Calculated properties

Calculations on a complex of Ge at the Ga position and a missing Ga atom in monoclinic gallium oxide (in its lowest form at each charge) with r2SCAN (remark: its two charges lie on unlike sites or axes; not checked against measurements) yield a transition level (0/-2) above Ev of 0.76 eV, a pressure coefficient of the (0/-2) transition level relative to the valence band maximum of 21 meV/GPa and a d[EC − ε(0/-2)]/dP of 24 meV/GPa.
With G0W0@r2SCAN + r2SCAN relaxation energies, we obtain for Rh on Ta's site in B-Ta2O5 in C2/c (remark: less sure for a partly filled d or f shell; the host's gap is unsure; not converged with the cell's size; not checked against measurements) a double acceptor level (-1/-2) above Ev of 2.07 eV and a triple acceptor level (-2/-3) above Ev of 4.64 eV.
With rev-vdW-DF2, we obtain for an adsorbed O adatom on a free-standing pentagonal PdSe2 sheet one layer thick (remark: such values missed their lab check) an acceptor level (0/-1) above Ev of 1.81 eV, an acceptor level (0/-1) below Ec of -0.42 eV and a position of the 0/-1 defect transition level relative to E_vac of -3.78 eV.
With HSE06, we obtain for the Al interstitial in orthorhombic germanium selenide (remark: a lower state may be missing; this method missed its lab check) a transition level (+3/+1) above Ev of 0.46 eV and a transition level (+3/+1) below Ec of 0.89 eV.
Calculations on P at the Mo position in 2H-molybdenum disulfide with HSE06 (remark: a less sure level; this method missed its lab check) yield an acceptor level (0/-1) above Ev of 0.30 eV and an acceptor level (0/-1) below Ec of 1.15 eV.
Calculations on Pb on C's site in 4H-SiC in P63mc (on the 2b site with 4 Si neighbours at a mean 1.88 Å) with HSE06 (remark: spin-orbit coupling matters here, and is left out; the host's gap may be too narrow) yield a double donor level (+2/+1) above Ev of 0.61 eV, a double donor level (+2/+1) below Ec of 2.53 eV, a donor level (+1/0) above Ev of 1.07 eV and a donor level (+1/0) below Ec of 2.07 eV.
Calculations on the P interstitial in sapphire (alumina) with DD-RSH-CAM (remark: a lower state may be missing; not converged with the cell's size; the host's gap may be too wide; this method missed its lab check) yield a transition level (-1/-3) above Ev of 8.21 eV and a transition level (-1/-3) below Ec of 1.77 eV.
With DD-r2SCAN, we obtain for Ru at the Hf position in m-hafnium oxide (net spin 0 μB at charge -2 and 1 μB at charge -3) (remark: one charge is never the lowest (negative U)) a triple acceptor level (-2/-3) above Ev of 5.76 eV and a triple acceptor level (-2/-3) below Ec of 0.82 eV.
With DD-RSH-CAM, we obtain for P at the N position in beta-silicon nitride (on the 6h site with 3 Si neighbours at a mean 1.74 Å) (remark: a charge may not be stable; the carriers may be the host's own) a transition level (+4/+3) above Ev of 0.16 eV, a transition level (+4/+3) below Ec of 6.73 eV, a triple donor level (+3/+2) above Ev of 0.25 eV, a triple donor level (+3/+2) below Ec of 6.63 eV, a double donor level (+2/+1) above Ev of 0.44 eV and a double donor level (+2/+1) below Ec of 6.44 eV.
Calculations on N on As's site in free-standing monolayer arsenene (buckled honeycomb) with dielectric-dependent range-separated hybrid r2SCAN (remark: depends on the cell's size; such values missed their lab check) yield an acceptor level (0/-1) above Ev of 2.80 eV, an acceptor level (0/-1) below Ec of 0.29 eV and a position of the 0/-1 defect transition level relative to E_vac of -3.50 eV.
Calculations on Cu at the Cd position in zinc-blende cadmium sulfide with DD-RSH-CAM (remark: less sure for a partly filled d or f shell; this method missed its lab check) yield an acceptor level (0/-1) above Ev of 2.27 eV and an acceptor level (0/-1) below Ec of 0.41 eV. In the lab, CdS (P63mc) shows a defect level above the valence band of 1100 meV (for Cu, acceptor) and a defect level above the valence band of 1 eV (for Cu, acceptor).
Calculations on free-standing 2H-WSe2 monolayer containing Re_W beside V_Se with rev-vdW-DF2 (remark: such values missed their lab check) yield a donor level (+1/0) above Ev of 0.30 eV, a donor level (+1/0) below Ec of 1.30 eV, a position of the +1/0 defect transition level relative to E_vac of -5.02 eV, an acceptor level (0/-1) above Ev of 1.27 eV, an acceptor level (0/-1) below Ec of 0.33 eV and a position of the 0/-1 defect transition level relative to E_vac of -4.04 eV.
With HISS, we obtain for Te on O's site in monoclinic ZrO2 in P21/c (on the O site with 3 Zr neighbours at a mean 2.09 Å, net spin 1 μB at charge +3 and 0 μB at charge +2, in a metastable form at charge +3) (remark: it has rearranged away from the named sites; one charge is never the lowest (negative U); this method missed its lab check) a triple donor level (+3/+2) above Ev of 2.46 eV and a triple donor level (+3/+2) below Ec of 3.68 eV.
Calculations on a substitutional K atom in Si (silicon) with r2SCAN with HSE06 band edges (remark: not converged with the cell's size) yield an acceptor level (0/-1) above Ev of 0.96 eV and an acceptor level (0/-1) below Ec of 0.18 eV.
Calculations on the Nb-on-Zr defect in suspended monolayer β-ZrNCl with rev-vdW-DF2 (remark: a shallow level, mostly set by the cell's size; depends on the cell's size; such values missed their lab check) yield a donor level (+1/0) above Ev of 1.55 eV, a donor level (+1/0) below Ec of 0.36 eV and a position of the +1/0 defect transition level relative to E_vac of -5.33 eV.
With r2SCAN with HSE06 band edges, we obtain for the Zn interstitial in wurtzite beryllium oxide in P63mc (remark: a lower state may be missing; the host's gap may be too narrow) a transition level (0/-2) above Ev of 8.40 eV and a transition level (0/-2) below Ec of 1.17 eV.